Calculated properties

gas-phase addition MoO2(acac)2 + H2 → MoH(O)(acac)2(OH), acac: acetylacetonate by ωB97X-D3(BJ) → H–H distance of the broken bond in the product 3.93 Å, Mayer BO of the ruptured H-H bond at the product geometry 0.00, Mo-H distance in the product (new bond) 1.64 Å, BO_Mayer(Mo–H) of the new bond in the product 0.95, H-O distance in the product (new bond) 0.97 Å, BO_Mayer(H–O) of the new bond in the product 0.94
transition state of the gas-phase silylation SiH(N(CH3)2)3 + SiH4 → CH3N(CH3)Si(N(CH3)2)(SiH3)N(CH3)CH3 + H2, singlet PES by ωB97X-D3(BJ) → forming H–H bond length 1.08 Å, Mayer bond order for the newly forming hydrogen–hydrogen bond 0.33
transition state of the gas-phase oxidative addition MoCp(CO)(NO) + H2 → MoH2Cp(CO)(NO), quintet path, step 2 of 2 by ωB97X-D3(BJ) → d(H–H) of the breaking bond 1.32 Å, Mayer bond order of the H-H bond cleaved in the reaction 0.18, separation of the molybdenum and hydrogen atoms between which the reaction forms a bond 1.69 Å
the transition state of the gas-phase protolysis GeH4 + HI → GeH3I + H2, singlet path by ωB97X-D3(BJ) → forming H–H bond length 0.87 Å, Mayer bond order for the newly forming hydrogen–hydrogen bond 0.53
intermediate of the gas-phase oxidative addition Mo(CH2CHCH2)Cp(CO) + H2 → MoH2(CH2CHCH2)Cp(CO), singlet state, old and new bonds both present by ωB97X-D3(BJ) → d(H–H) of the breaking bond 0.94 Å, Mayer bond order of the H-H bond cleaved in the reaction 0.48, separation of the molybdenum and hydrogen atoms between which the reaction forms a bond 1.76 Å
transition state for the gas-phase protolysis reaction SiH2Cl2 + N2H4 → SiHCl2NHNH2 + H2, singlet PES by ωB97X-D3(BJ) → forming H–H bond length 1.10 Å, Mayer bond order for the newly forming hydrogen–hydrogen bond 0.41
activated complex through which H2 oxidatively adds to Ni(CO)3 in the gas phase to yield NiH2(CO)3, singlet channel, step 2 out of 2 by ωB97X-D3(BJ) → d(H–H) of the breaking bond 2.34 Å, Mayer bond order of the H-H bond cleaved in the reaction 0.00, bond distance d_Ni–H of the shorter bond created by the reaction 1.45 Å, Ni–H bond order (Mayer) for the shorter of the bonds formed in the reaction 0.71, Ni···H separation for the longer bond made in the reaction 1.57 Å, MBO of the longer Ni–H bond formed by the reaction 0.65
TS of the silylation SiH3N(CH3)2(g) + SiH2Cl2(g) → CH3N(CH3)SiH2SiHCl2(g) + H2(g), singlet PES by ωB97X-D3(BJ) → forming H–H bond length 1.02 Å, Mayer bond order for the newly forming hydrogen–hydrogen bond 0.39
gas-phase oxidative insertion of Rh(cod)(acac) into H2 to form RhH2(cod)(acac), acac: acetylacetonate, cod: 1,5-cyclooctadiene by ωB97X-D3(BJ) (remark: a species has a lower, rearranged form) → H–H distance of the broken bond in the product 1.96 Å, Mayer BO of the ruptured H-H bond at the product geometry 0.03, Rh-H distance in the product (new bond) 1.53 Å, Hirshfeld atomic charge q(Rh) in the product 0.36 e
oxidative-addition intermediate for RhCl(CO)2(g) + H2(g) → RhH2Cl(CO)2(g), singlet state, old and new bonds both present by ωB97X-D3(BJ) → d(H–H) of the breaking bond 0.81 Å, Mayer bond order of the H-H bond cleaved in the reaction 0.73, separation of the rhodium and hydrogen atoms between which the reaction forms a bond 1.81 Å, Mayer bond index of the Rh-H bond that the reaction creates 0.28
reactant complex of the gas-phase protolysis MoH2Cp2 + HCOOH → MoH(HCOO)Cp2 + H2, 2S+1 = 1 by ωB97X-D3(BJ) → internuclear distance R(H–H) of the bond created by the reaction 1.76 Å, H–H Mayer bond order (bond formed in the reaction) 0.03
the transition state of the gas-phase protolysis SiH3N(CH3)2 + HI → SiH2IN(CH3)2 + H2, singlet path by ωB97X-D3(BJ) → forming H–H bond length 0.86 Å, Mayer bond order for the newly forming hydrogen–hydrogen bond 0.54